According to AM05, rhombohedral InAlO₃ (R3m) (-3% biaxial strain in the (11-20) plane, other dimensions held) has an energy relative to the unstrained cell of 28.11 meV/atom and a mean in-plane stress, positive in tension of -14.46 GPa. At the PBEsol level, trigonal Al₆PAs₅ (P3m1) shows a volume of 22.5 Å³/atom. According to r2SCAN+rVV10, SnWO5 (I4mm) (remark: doubtful: it includes the strain energy of another functional's geometry) has an energy of formation of -1.86 eV/atom. According to PW91, BaCaTi2O6 (Pmm2) (remark: doubtful: it includes the strain energy of another functional's geometry) has an energy of formation of -3.14 eV/atom. At the PBEsol level, orthorhombic OsRuB₄ (Pmm2) (+1% biaxial strain in the (001) plane) shows a volume of 9.1 Å³/atom. As measured, LiNbO3 (R3c) has an optical gap of 3.8 eV (single crystal, onset of fundamental absorption, approximate). At the HSE06@PBE level, ferroelectric LiNbO₃ (R3c) shows a calculated band gap of 5.45 eV. At the PBE+D2 level, orthorhombic AlB₅N₆ (Amm2) (remark: doubtful: it includes the strain energy of another functional's geometry) shows an energy of formation of -1.01 eV/atom. According to r2SCAN, hexagonal Pt₆GeSi₂ (P6̄) has a lattice constant a of 6.535 Å, a lattice constant c of 3.617 Å, a density of 16.13 g/cm³, a mean distance to the nearest neighbour of 2.457 Å, a shortest distance from Ge to its first shell of neighbours of 2.417 Å and a longest distance from Ge to its first shell of neighbours of 2.417 Å. According to rev-vdW-DF2, orthorhombic W₃MoSe₈ (Pmm2) (+3% biaxial strain in the (010) plane, other dimensions held) has a hole mass (harmonic mean over directions) of 0.830 m_e, an energy relative to the unstrained cell of 24.04 meV/atom and a mean in-plane stress, positive in tension of 5.992 GPa. According to LDA, trigonal Mg₃ZnSe₄ (P3m1) has a lowest optical phonon at the zone centre (negative if imaginary) of 35.84 cm⁻¹, a mean electronic relative permittivity of 5.375 and a long-wavelength refractive index (mean over directions) of 2.318. At the PBEsol level, monoclinic Th₂Sb₂SeO (P2₁/m) (at 3 GPa) shows a volume of 23.9 Å³/atom. At the MACE-MPA-0 (machine-learned potential) level, SnSi5C6 (P3m1) shows a shear modulus (Hill average) of 132.7 GPa, a Young's modulus (Hill average) of 325.6 GPa, an elastic constant C11 of 390.4 GPa, an elastic constant C12 of 115.1 GPa, an elastic constant C13 of 78.78 GPa and an elastic constant C33 of 461.4 GPa. At the r2SCAN level, trigonal GaAl₂N₃ (P3m1) (+4.5% shear strain between [11-20] and [1-100]) shows a mean electron mass of 0.26 m_e. At the MACE-MPA-0 (machine-learned potential) level, Cu2ZnHfO4 (P-3m1) shows a bulk modulus of 141 GPa. According to PBEsol, CsSrI3 (Pm-3m) has a bulk modulus of 15 GPa. At the r2SCAN level, monoclinic In₂Al₃As₅ (C2) (remark: doubtful: it includes the strain energy of another functional's geometry) shows an energy of formation of -0.53 eV/atom. At the LDA level, monoclinic WGeSi (Cm) (+3% uniaxial strain along [010]) (remark: doubtful) shows a density of states within about 0.2 eV of the Fermi level of 0.146 states/eV per atom. At the GFN1-xTB (tight binding) level, cubic In₄AsN₃ (P4̄3m) shows a volume of 19.4 Å³/atom. At the r2SCAN+rVV10 level, epsilon-TaN (P6̄2m) shows a density of states at the Fermi level of 0.084 states/eV per atom. According to r2SCAN, rhombohedral Cd₃Zn₂S₄Se (R3m) has a hole mass (harmonic mean over directions) of 0.449 m_e. According to PET-MAD-S 1.6 (machine-learned potential), monoclinic W₃MoSi₈ (P2/m) (-3% biaxial strain in the (010) plane) has an energy relative to the unstrained cell of 45.52 meV/atom and a mean in-plane stress, positive in tension of -19.74 GPa. According to PBEsol, rhombohedral GeBiSbTe₄ (R3m) (+1% biaxial strain in the (0001) plane) has a lattice constant a of 4.312 Å, a lattice constant c of 39.19 Å, a density of 7.214 g/cm³, a mean distance to the nearest neighbour of 3.001 Å, a shortest distance from Te to its first shell of neighbours of 2.892 Å and a longest distance from Te to its first shell of neighbours of 3.376 Å. At the PET-OMat-S (machine-learned potential) level, tetragonal Mn₅Co₄Pt (P4/mmm) shows a lowest optical phonon at the zone centre (negative if imaginary) of 68.75 cm⁻¹. At the PBE level, tetragonal NiAgIn₄ (I422) (-0.5% biaxial strain in the (001) plane) shows a volume of 21.0 Å³/atom. At the PBE level, LuScO3 (I4/mcm) (on the lattice of BiScO3) shows a mean distance to the nearest neighbour of 2.156 Å and a mean distance from the Lu site to its 4 nearest neighbours of 2.417 Å. According to PET-OMAD-S (machine-learned potential), orthorhombic Ag₁₁CuSn₄ (Fmm2) has a lowest optical phonon at the zone centre (negative if imaginary) of 45.81 cm⁻¹. At the PBE level, a 2D sheet of LiBiCl₄ (+0.75% biaxial strain in its plane) shows an electron affinity of 4.69 eV. In experiments on MgSb2O6 (P42/mnm), the refractive index is 1.885 (bystromite, at 589 nm). According to PBE, tetragonal MgSb₂O₆ (P4₂/mnm) (remark: doubtful) has a mean electronic relative permittivity of 4.303 and a long-wavelength refractive index (mean over directions) of 2.075. According to LDA, CsCl-type HfPt has a density of states within about 0.2 eV of the Fermi level of 0.804 states/eV per atom, a mean Fermi velocity of 6.209 10⁵ m/s, a shear modulus (Hill average) of 30.64 GPa, a Young's modulus (Hill average) of 87.62 GPa, an elastic constant C11 of 226.1 GPa and an elastic constant C12 of 198.2 GPa. According to MACE-MPA-0 (machine-learned potential), Li2TaSbO6 (R3) has a lowest optical phonon at the zone centre (negative if imaginary) of 152.5 cm⁻¹. At the PBE+D3(BJ) level, trigonal VNb₃S₄Se₄ (P3̄m1) shows a volume of 19.0 Å³/atom. At the PET-OMAD-S (machine-learned potential) level, tetragonal Cs₂CuAlI₆ (P4/mmm) shows a shear modulus (Hill average) of 12.71 GPa, a Young's modulus (Hill average) of 32.26 GPa, an elastic constant C11 of 43.95 GPa, an elastic constant C12 of 15.13 GPa, an elastic constant C13 of 14.74 GPa and an elastic constant C33 of 34.37 GPa.